| Formula | Space group | System | Theory | Remark | Result |
|---|---|---|---|---|---|
| wurtzite manganese(II) telluride(11-20) surface | - | 6.6 Å thick | HSE06 | not the ground state | maximum site-projected spin moment 4.547 μB |
| TiV4Mo | Cmmm | - | HSE06 | - | density of states N(E) averaged over approximately E_F ± 0.4 eV 0.853 states/eV per atom; mixing enthalpy with respect to Cmmm V5Mo and Cmmm Ti5Mo 21.54 meV/atom |
| Sc3GeS2(001) surface | Immm | 16.7 Å thick | r2SCAN+SOC | - | vacuum work function 2.62 eV |
| La2SnPbO2 | P4mm | - | r2SCAN | - | bulk elastic modulus 63 GPa |
| ScInCS | P2/m | - | BEEF-vdW | - | density of states N(E) averaged over approximately E_F ± 0.4 eV 0.192 states/eV per atom |
| CrMn2Si(110) surface | Fm-3m | 5.9 Å thick | PBEsol | doubtful | E_surf 2.90 J m⁻² |
| HfTi4N | P-1 | neutral Hf-on-Ti antisite (Hf(Ti)) (14-fold site), 36-atom simulation cell, with respect to the elemental phases | rev-vdW-DF2 | doubtful: it includes the strain energy of another functional's geometry | E_form 0.06 eV |
| Zr3TiTe8 | - | Cl substituting for Te (next to 1 Ti and 2 Zr) in a sheet, 1 in 24 | PBEsol | doubtful | substitution energy -1.34 eV |
| niobium disulphide (NbS2) | R-3m | - | rev-vdW-DF2 | - | density of states N(E) averaged over approximately E_F ± 0.4 eV 0.510 states/eV per atom |
| Pt5NiGe3 | Cm | neutral Ge-on-Pt antisite (Ge(Pt)) (site 3 of 3), 27-atom simulation cell, with respect to the elemental phases | PBEsol | - | E_form 1.81 eV |
| CaMnF6(001) surface | Fm-3m | 4.0 Å thick | PBEsol+U | - | E_vac − E_CBM 5.67 eV |
| SiSn(110) surface | Pnnm | H-capped slab of thickness 9.8 Å | LAK | doubtful: it includes the strain energy of another functional's geometry | excess energy per unit surface area vs. the bulk and free H2 molecules 0.364 J m⁻² |